Calculated properties

beta-Si3N4 (space group P63/m), C on N's site, charge 0, spin 1/2, on the N site with 3 Si at a mean 1.73 Å, about C3h symmetry, nucleus: Si with 3 N at 1.73 to 1.74 Å and 1 C at 1.81 Å, 1.81 Å from the atom with the most spin, mean of 3 alike | HSE06 (remark: the isotropic part lacks core polarization) | smallest-magnitude principal value of the ²⁹Si hyperfine tensor 34.7 MHz | intermediate-magnitude principal value of the ²⁹Si hyperfine tensor 37.9 MHz | ²⁹Si principal hyperfine coupling constant of largest magnitude 39.4 MHz
elemental silicon-I, Ru<sub>i</sub> center, charge -1, spin 1/2, about D2d symmetry, nucleus: Si with 4 Si at 2.31 to 2.38 Å and 1 Ru at 2.44 Å, 2.44 Å from the atom with the most spin, mean of 4 alike | HSE06 (remark: the isotropic part lacks core polarization) | smallest-magnitude principal value of the ²⁹Si hyperfine tensor -0.01 MHz | intermediate-magnitude principal value of the ²⁹Si hyperfine tensor 0.55 MHz | ²⁹Si principal hyperfine coupling constant of largest magnitude -24.9 MHz